First-principles data

Task: estimate the PBEsol result for Br4Cl4Li6V (I4/mmm) (remark: doubtful: it includes the strain energy of another functional's geometry).
Answer: energy of mixing from Li6VCl8 and Li6VBr8 in the Fm-3m structure 11.52 meV/atom